With r2SCAN meta-GGA, we obtain for Pd<sub>3</sub>Al [No. 166] an atomic volume of 14.5 A^3/atom.
Calculations on ScCu<sub>2</sub>GaO<sub>4</sub> [No. 164] (+2.25% equibiaxial strain in (0001)) with DFT (PBEsol) yield an atomic volume of 12.2 A^3/atom.
Calculations on CaLa2TiO6 [C2/m] with r2SCAN meta-GGA yield an atomic volume of 13.6 A^3/atom.
Calculations on ordered KNa<sub>0.5</sub>Rb<sub>0.5</sub>AgBi [No. 6] with r2SCAN meta-GGA yield an atomic volume of 34.8 A^3/atom.
Calculations on SrPdFeGe2 [F222] with DFT (PBEsol) yield an atomic volume of 18.5 A^3/atom.
With r2SCAN+D3(BJ)-ATM, we obtain for Ca<sub>2</sub>ThS<sub>4</sub> [No. 65] an atomic volume of 27.0 A^3/atom.
With PET-OMat-S (machine-learned potential), we obtain for Ni<sub>2</sub>Ga<sub>2</sub>Al [No. 164] an atomic volume of 13.9 A^3/atom.
With DFT (PBEsol), we obtain for Sc<sub>3</sub>RuAl<sub>3</sub>Sn<sub>2</sub> [No. 189] an atomic volume of 19.1 A^3/atom.